Calculated properties

At the r2SCAN meta-GGA level, Ag8OF6 (No. 148) shows a nearest neighbours (Ag–F) of 2.18 Å and a nearest neighbours (Ag–O) of 2.25 Å.
According to r2SCAN meta-GGA, silver(II) fluorosulfate (AgS2O6F2) (No. 14) has a nearest neighbours (S–O) of 1.43 Å, a nearest neighbours (S–F) of 1.56 Å and a nearest neighbours (Ag–O) of 2.16 Å.
At the r²SCAN+rVV10 level, NaCl-type praseodymium monophosphide shows a nearest neighbours (Pr–P) of 2.97 Å.
At the r²SCAN+U level, BaSrNiWO6 (F-43m) shows a nearest neighbours (W–O) of 1.92 Å, a nearest neighbours (Ni–O) of 2.08 Å, a nearest neighbours (Ba–O) of 2.83 Å and a nearest neighbours (Sr–O) of 2.83 Å.
According to r2SCAN meta-GGA, RuPS (No. 14) has a nearest neighbours (P–S) of 2.23 Å and a nearest neighbours (Ru–S) of 2.32 Å.
According to r²SCAN+U, dirubidium uranium hexafluoride (Rb2UF6) (No. 63) has a nearest neighbours (U–F) of 2.20 Å and a nearest neighbours (Rb–F) of 2.88 Å.
According to r2SCAN meta-GGA, BaZrV2O8 (No. 164) has a nearest neighbours (V–O) of 1.64 Å, a nearest neighbours (Zr–O) of 2.08 Å and a nearest neighbours (Ba–O) of 2.84 Å.
At the r²SCAN+rVV10 level, Cs4CdSb2Cl12 (No. 166) shows a nearest neighbours (Sb–Cl) of 2.50 Å, a nearest neighbours (Cd–Cl) of 2.60 Å and a nearest neighbours (Cs–Cl) of 3.68 Å.
According to r²SCAN+U, ScMoO4 (Pbcn) has a nearest neighbours (Mo–O) of 1.90 Å and a nearest neighbours (Sc–O) of 2.11 Å.
According to r2SCAN meta-GGA, BaZnSnF6 (No. 143) has a nearest neighbours (Zn–F) of 1.98 Å, a nearest neighbours (Sn–F) of 2.21 Å and a nearest neighbours (Ba–F) of 2.67 Å.
According to r2SCAN meta-GGA, InAlO3 (P63/mmc) has a nearest neighbours (Al–O) of 1.88 Å and a nearest neighbours (In–O) of 2.17 Å.
According to r²SCAN+U, BaLa2NiO5 (No. 71) has a nearest neighbours (Ni–O) of 1.94 Å, a nearest neighbours (La–O) of 2.40 Å and a nearest neighbours (Ba–O) of 3.00 Å.
At the r2SCAN meta-GGA level, Na5AuP2 (No. 194) shows a nearest neighbours (Au–P) of 2.36 Å, a nearest neighbours (Na–P) of 2.86 Å and a nearest neighbours (Na–Au) of 2.88 Å.
According to r²SCAN+U, Ca2TaVO6 (No. 14) has a nearest neighbours (Ta–O) of 1.97 Å, a nearest neighbours (V–O) of 1.99 Å and a nearest neighbours (Ca–O) of 2.35 Å.
According to r2SCAN meta-GGA, RbZnBP2O8 (No. 2) has a nearest neighbours (B–O) of 1.46 Å, a nearest neighbours (P–O) of 1.51 Å, a nearest neighbours (Zn–O) of 1.92 Å and a nearest neighbours (Rb–O) of 2.94 Å.
At the r2SCAN meta-GGA level, Y3RuO7 (C2221) shows a nearest neighbours (Ru–O) of 1.92 Å and a nearest neighbours (Y–O) of 2.20 Å.